Calculated properties

Compound, Symmetry, System, Theory, Remark, Result
(101)-oriented α-cristobalite SiO₂ with 4.9 × 10¹⁴ single ≡Si-OH groups per cm², -, "ordered monolayer of the silanetriol C11H26O3Si (O-H* + R-Si(OH)3 → O-Si(OH)2R* + H2O, R = undecyl), 4.9 molecules per nm², 2 per cell", rev-vdW-DF2, the silanes aren't cross-linked, count of tail torsion angles in the gauche state 0 per cell; average number of bonds formed with the substrate 1 per molecule; average length of the bonds between the molecule's silicon and surface oxygen 1.67 Å
oxygen-vacancy–chlorine complex near the interface of an amorphous Al₂O₃ film on amorphous InGaZnO₄, -, 0.2 Å into the amorphous InGaZnO4 from interface 1, HISS, one site in one model; a lower structure may be missing; not checked against measurements, "chlorine binding energy (positive when bound, relative to the free atom) for EF at the top of the valence band of amorphous InGaZnO₄ -0.30 eV; detachment energy of chlorine as a free atom when the Fermi level lies at midgap of amorphous InGaZnO₄ 1.48 eV"
"CH₃CH/δ-Ni₂Si(100) (Ni-terminated, axes b < a < c)", -, -, r2SCAN+rVV10//rev-vdW-DF2, the same calculation in rev-vdW-DF2 missed its lab check, formation energy relative to CH₄(g) and H₂(g) 1.65 eV
"V_N near the Al₀.₂₅Ga₀.₇₅N/GaN(0001) interface, with the Al₀.₂₅Ga₀.₇₅N pseudomorphic", -, "4.1 Å into the Al0.25Ga0.75N from interface 2, the N face, (000-1), of GaN against Al0.25Ga0.75N, at a site bonded to 1 Al + 3 Ga", HSE, one site in one model; a metastable level; this method missed its lab check, "vertical transition level relative to the valence band maximum of GaN, q = +2 → +1 1.37 eV; Franck-Condon shift in the final state of the +2 → +1 charge transition 1.00 eV; ΔQ (+2/+1) 3.7 amu^½ Å"
SrCo2Al9, P6/mmm, r2SCAN structure, PBEsol + Boltzmann transport with a constant mean free path, not checked against measurements, "transverse orbital magnetoresistance Δρ/ρ at Bλ = 100 T nm (averaged over three axes) 0.86 %; transverse orbital magnetoresistance Δρ/ρ at Bλ = 1000 T nm (averaged over three axes) 24 %; orbital magnetoresistance with field parallel to current (average of three axes, B times mean free path = 100 T nm) 0.31 %; orbital magnetoresistance with field parallel to current (average of three axes, B times mean free path = 1000 T nm) 8.1 %"
gas-phase reaction PtF2 → PtF + F, -, -, a collision-limit estimate on ωB97M(2)//PBE0-D3(BJ) with Lindemann falloff, not checked against measurements; spin-orbit coupling is treated only roughly, upper-limit log10 k (k in s⁻¹) at 300 °C with 100 Pa of N₂ as bath gas -27.2
a-InGaZnO (In:Ga:Zn = 1:1:4), -, "Ga atom (bonded to 5 O at 1.84 to 2.01 Å), defect-free, quenched sample 2", r2SCAN with semicore states, such values missed their lab check; a learned potential made the glass, ⁷¹Ga NMR quadrupolar coupling parameter C_Q 20.0 MHz
gaseous Co(OH)2⁻, -, anion of: dihydroxocobalt, ωB97M-V//ωB97X-D3(BJ), -, multiplicity of the electronic ground state 3
iridium, Fm3̄m, "freestanding [111]-oriented nanowire, 0.44 nm in diameter,, 7 atoms per repeat, 300 K, current along the wire", RPBE on rescaled r2SCAN geometries, "not checked against measurements; gapped, so only thermal carriers conduct and the value is very unsure", "G_ball 0.226 G₀; area-specific ballistic conductance G_bal/A 0.115 ×10¹⁵ S/m²; specific ballistic conductance (G/A) divided by its bulk value 0.0611; bulk-normalized conductivity (CRTA, same τ as bulk) 0.0078; majority-spin fraction of the ballistic conductance 4.0 %"
intermediate in the aqueous cleavage of the Si-O bond of SiH2(OH)-OSiH3 (a cluster model of hydrogen silsesquioxane) by H3PO4, -, "3 further explicit waters, etchant at 1 mol/L, associative path; at this point: adduct", ωB97M-V/SMD//B3LYP-D4, -, Wiberg bond index of the Si–O bond to the leaving group 0.65; IAO net charge q(Si) of the central atom 1.35 e; intrinsic atomic orbital (IAO) charge of the departing oxygen -1.01 e
dissociation of aqueous [Zr(C₂H₃O₂)(OH)₃(H₂O)₂] into H⁺ and [Zr(C₂H₃O₂)(OH)₄(H₂O)]⁻, -, "ligand, in any protonation state: acetate", ωB97M-V/SMD//B3LYP-D4 with no outer waters and a literature proton hydration energy, this method missed its lab check; the method's mean absolute error on like measurements is 4.1 log units, −log Ka at 25 °C 6.3; ΔG° of reaction at 25 °C 36.0 kJ/mol
neutral aqueous hydrolysis of SiH₃-F at the Si–F bond, -, "3 further explicit waters, in pure water, associative path", ωB97M-V/C-PCM//B3LYP-D4, "this method missed its lab check; in ωB97M-V/SMD it lies below a neighboring minimum, so is no barrier from that side", free energy of the second transition state (2 hydrogen transfers) with respect to the isolated reactants at 25 °C 70.0 kJ/mol; Gibbs free energy at 25 °C of the 3rd activated complex (Si-F bond scission plus 2 hydrogen transfers) minus that of the isolated reactants 71.5 kJ/mol